Sr6CaHf(BO3)6 (space group R-3) / r2SCANh / net spin moment 0.0 μB per atom
TiAg3 (space group P4/nmm) / DFT-r2SCAN / √⟨v_F²⟩ 7.59 10⁵ m/s / plasma frequency ω_p along a 5.55 eV / Drude plasma frequency for E ∥ b 5.55 eV / ω_p (E ∥ c) 4.59 eV
scheelite hafnium germanate / G0W0@r2SCAN / hole complexity factor (G0W0) 2.8 / G0W0 hole effective mass along the lightest direction 2.39 mₑ / m_h* (G0W0, heaviest direction) 25.33 mₑ / assured Fermi surface complexity factor for holes from G0W0 2.4 / assured G0W0 hole DOS effective mass 4.48 mₑ
ZnCr5Se8 (space group C2/m) / DFT-r2SCAN / calculated band gap E_g 0.0 eV